{"compound": "a-In₂O₃", "system": "O atom (neighbours In at 2.08 Å (which has 5 O), In at 2.15 Å (5 O), In at 2.22 Å (5 O)), undefected host, quenched structure no. 3, broadening width 1 eV, energies corrected to reproduce the experimental peak in ZnO", "method": "LAK with a full core hole on r2SCAN geometries", "remark": "not checked against measurements; a learned potential made the glass", "peak cross-section of the O K-edge absorption (1st of 3 peaks) [Mb]": 1.04, "peak cross-section of the O K-edge absorption (2nd of 3 peaks) [Mb]": 0.66, "peak cross-section of the O K-edge absorption (3rd of 3 peaks) [Mb]": 0.42}
{"compound": "amorphous InGaZnO4 of low density (5.53 g/cm³)", "system": "O atom (neighbours Ga at 1.83 Å (which has 4 O), Zn at 2.05 Å (5 O), Zn at 2.20 Å (5 O), In at 2.27 Å (6 O); 3.55 Å from the defect) at an O vacancy (charge +2; the missing O was bonded to 1 In, 2 Ga and 1 Zn; nearest metals In at 2.4 Å, Ga at 2.5 Å, Zn at 2.5 Å, Ga at 2.7 Å and Ga at 3.3 Å), 1 eV broadening, energy scale calibrated to ZnO's measured peak", "method": "LAK with a full core hole on r2SCAN geometries", "remark": "not checked against measurements; a learned potential made the glass", "peak cross-section of the O K-edge absorption (1st of 5 peaks) [Mb]": 1.07, "peak cross-section of the O K-edge absorption (2nd of 5 peaks) [Mb]": 0.73, "peak cross-section of the O K-edge absorption (3rd of 5 peaks) [Mb]": 0.53, "peak cross-section of the O K-edge absorption (4th of 5 peaks) [Mb]": 0.54, "peak cross-section of the O K-edge absorption (5th of 5 peaks) [Mb]": 0.49}
{"compound": "In-Ga-Zn oxide (amorphous, 5:1:3 metal atomic ratio)", "system": "O atom (neighbours Zn at 2.05 Å (which has 4 O), In at 2.15 Å (6 O), In at 2.21 Å (5 O), In at 2.27 Å (6 O); 2.4 Å from the defect) at an O vacancy (charge +2; the missing O was bonded to 4 In; nearest metals In at 2.2 Å, In at 2.4 Å, In at 2.4 Å, In at 2.4 Å and Zn at 3.6 Å), broadened by 1 eV, energy scale aligned to the experimental peak of ZnO", "method": "r2SCAN with half a core hole", "remark": "not checked against measurements; a learned potential made the glass", "peak cross-section of the O K-edge absorption (1st of 4 peaks) [Mb]": 1.12, "peak cross-section of the O K-edge absorption (2nd of 4 peaks) [Mb]": 1.07, "peak cross-section of the O K-edge absorption (3rd of 4 peaks) [Mb]": 0.86, "peak cross-section of the O K-edge absorption (4th of 4 peaks) [Mb]": 0.38}
{"compound": "amorphous In-Zn mixed oxide with a molar In-to-Zn ratio of 1:1", "system": "O atom (neighbours Zn at 1.95 Å (which has 4 O), In at 2.05 Å (5 O), In at 2.11 Å (6 O)), undefected host, quenched structure no. 1, broadening width 1 eV, energies corrected to reproduce the experimental peak in ZnO", "method": "r2SCAN with half a core hole", "remark": "not checked against measurements; a learned potential made the glass", "peak cross-section of the O K-edge absorption (1st of 4 peaks) [Mb]": 0.94, "peak cross-section of the O K-edge absorption (2nd of 4 peaks) [Mb]": 0.94, "peak cross-section of the O K-edge absorption (3rd of 4 peaks) [Mb]": 0.51, "peak cross-section of the O K-edge absorption (4th of 4 peaks) [Mb]": 0.56}
{"compound": "amorphous In-Ga mixed oxide with a molar In-to-Ga ratio of 3:1", "system": "O atom (neighbours In at 2.13 Å (which has 5 O), In at 2.16 Å (6 O), In at 2.22 Å (5 O), In at 2.31 Å (6 O)), undefected host, quenched structure no. 3, broadening width 1 eV, energies corrected to reproduce the experimental peak in ZnO", "method": "LAK with a full core hole on r2SCAN geometries", "remark": "not checked against measurements; a learned potential made the glass", "peak cross-section of the O K-edge absorption (1st of 3 peaks) [Mb]": 1.47, "peak cross-section of the O K-edge absorption (2nd of 3 peaks) [Mb]": 0.63, "peak cross-section of the O K-edge absorption (3rd of 3 peaks) [Mb]": 0.38}
{"compound": "In-Ga-Zn oxide (amorphous, 1:2:1 metal atomic ratio)", "system": "O atom (neighbours Ga at 1.82 Å (which has 4 O), Ga at 1.84 Å (5 O), Zn at 2.05 Å (5 O)), undefected host, quenched structure no. 3, broadening width 1 eV, energies corrected to reproduce the experimental peak in ZnO", "method": "r2SCAN with half a core hole", "remark": "not checked against measurements; a learned potential made the glass", "peak cross-section of the O K-edge absorption (1st of 4 peaks) [Mb]": 1.17, "peak cross-section of the O K-edge absorption (2nd of 4 peaks) [Mb]": 0.97, "peak cross-section of the O K-edge absorption (3rd of 4 peaks) [Mb]": 0.69, "peak cross-section of the O K-edge absorption (4th of 4 peaks) [Mb]": 0.46}
{"compound": "amorphous In-Ga-Zn oxide (In:Ga:Zn = 1:3:6)", "system": "O atom (neighbours Ga at 1.84 Å (which has 4 O), Ga at 1.87 Å (4 O), Zn at 2.01 Å (5 O)), defect-free, quenched sample 1, 1 eV broadening, energy scale calibrated to ZnO's measured peak", "method": "LAK with a full core hole on r2SCAN geometries", "remark": "not checked against measurements; a learned potential made the glass", "peak cross-section of the O K-edge absorption (1st of 4 peaks) [Mb]": 0.85, "peak cross-section of the O K-edge absorption (2nd of 4 peaks) [Mb]": 0.97, "peak cross-section of the O K-edge absorption (3rd of 4 peaks) [Mb]": 0.70, "peak cross-section of the O K-edge absorption (4th of 4 peaks) [Mb]": 0.43}
{"compound": "In-Ga-Zn oxide (amorphous, 2:1:1 metal atomic ratio)", "system": "O atom (of a hydroxyl; neighbours In at 2.17 Å (which has 6 O), In at 2.25 Å (6 O), In at 2.29 Å (6 O); H at 0.967 Å; 0.97 Å from the defect) at interstitial H (charge +1; as a hydroxyl; nearest metals In at 2.7 Å, In at 2.7 Å, In at 2.8 Å, In at 3.2 Å and Ga at 3.4 Å), broadened by 1 eV, energy scale aligned to the experimental peak of ZnO", "method": "LAK with a full core hole on r2SCAN geometries", "remark": "not checked against measurements; a learned potential made the glass", "peak cross-section of the O K-edge absorption (1st of 2 peaks) [Mb]": 1.28, "peak cross-section of the O K-edge absorption (2nd of 2 peaks) [Mb]": 0.85}